DFT results

Formula	Symmetry	Case	experiment	Theory	Remark	Result
Sr2Rh4NiSb3 (strontium rhodium nickel antimonide)	P-4m2	neutral vacancy on the Sr sublattice (VSr), relative to the pure elements, supercell of 30 atoms	-	r2SCAN meta-GGA	-	formation energy 3.5 eV
Pt-Cu-Al compound PtCu2Al	I-4m2	substitutional Si impurity at the Al site (SiAl), 1 of 8 replaced	-	HISS	-	density of states within about 0.4 eV of the Fermi level 0.260 states/eV per atom
Nb3Mo2CrC6	C2/m	-	-	PET-OMat-S (machine-learned potential)	-	shear modulus (Hill average) 153.4 GPa; Young's modulus (Hill average) 388.5 GPa; highest zone-centre vibration of the computed cell 694.2 cm⁻¹; Poisson's ratio (Hill average) 0.266; longitudinal speed of sound in a polycrystal 7.974 km/s; transverse speed of sound in a polycrystal 4.503 km/s
Mg-Co-Ga compound Mg2Co3Ga	P63/mmc	-	-	r2SCAN meta-GGA	-	net magnetic moment 0.7 μB/atom
Mn6FeGaN2	Fm-3m	P substituting for N, 1 in 8	-	GGA-PBEsol	doubtful	substitution energy 3.2 eV
Sr-La-Cu compound SrLa2Cu6	P6/mmm	(10-10) facet, 19.1 Å slab	-	BEEF-vdW	-	calculated band gap 0.0 eV
MgCdS2 (magnesium cadmium sulfide)	Pna21	(010) facet, 12.2 Å slab	-	WC	-	ionization energy 6.3 eV
MnIr5	-	(010) film, about 11 Å thick, with Rh for the outermost Ir	-	GGA-PBEsol	-	net magnetic moment 0.3 μB/atom
Mo3S2Se6W	Cm	-	-	MACE-MPA-0+D3(BJ) (machine-learned potential)	-	energy of mixing from Mo3WS8 and Mo3WSe8 in the Imm2 structure 9.141 meV/atom
kesterite Cu2GeS4Zn	-	substitutional Ca impurity at the Zn site (CaZn), 1 of 5 replaced	-	HSE06 hybrid DFT	-	substitution energy -1.7 eV
Ba2CuPoO6	Fm-3m	neutral Po vacancy, 40-atom cell	-	r2SCAN meta-GGA	-	mean outward shift of the defect site's first shell of neighbours 0.216 Å; largest shift of a host atom 0.216 Å
Ta2TiPt2Se10	P1	neutral Pt vacancy (site 1 of 2), 30-atom cell	-	rVV10	-	density of states within about 0.4 eV of the Fermi level 0.389 states/eV per atom
MgHg3S4	P-43m	Cu substituting for Mg, 1 in 4	-	PBEsol+D3(BJ)	doubtful: it includes the strain energy of another functional's geometry	substitution energy 2.8 eV
YIn6GaN8 (yttrium indium gallium nitride)	P-42m	-	-	r2SCAN meta-GGA	-	lattice constant a 4.965 Å; lattice constant c 9.928 Å
YOs2Si2 (yttrium osmium silicide)	I4/mmm	(100) facet, 4.1 Å slab	-	HSE06 hybrid DFT	doubtful: it includes the strain energy of another functional's geometry	surface energy 2.6 J/m2
L10 CoPt	P4/mmm	-	CoPt (phase not stated): band gap = 0 eV (metallic, no gap)	PBEsol+SOC	-	calculated band gap 0.0 eV
CdHgTe2	Pnma	(001) surface, 18.0 Å film	-	HSE06 hybrid DFT	-	calculated band gap 1.5 eV
Ba4Hf3O10 (barium hafnium oxide)	I4/mmm	-	-	HSE06 hybrid DFT	-	calculated widest gap near the Fermi level 5.159 eV; calculated gap between filled and empty levels 5.159 eV
Se5SnTe5Zr4	P3m1	substitutional Sb impurity at the Te site (SbTe) (site 5 of 5), 1 of 15 replaced	-	DFT-LDA	doubtful: it includes the strain energy of another functional's geometry	substitution energy 1.5 eV
Pd2AsSe	P21/c	(001) surface, 14.2 Å film	-	GGA-PBEsol	-	surface energy 0.9 J/m2
AgCuO2 (silver copper oxide)	P21/c	(001) facet, 12.0 Å slab	-	HISS+SOC	doubtful: it includes the strain energy of another functional's geometry	surface energy 1.7 J/m2
Lu2CAt2	P-3m1	sheet, 3 layers	-	r2SCAN+D3(BJ)	-	cleavage energy 0.3 J/m2
MgCd2HgTe4 (magnesium cadmium mercury telluride)	P3m1	(11-20) facet, 9.2 Å slab	-	r2SCAN meta-GGA	-	ionization energy 5.7 eV
Cl2H2MgO	Pnma	(001) facet, 16.9 Å slab	-	PBEsol+D3(BJ)	-	electron affinity 3.5 eV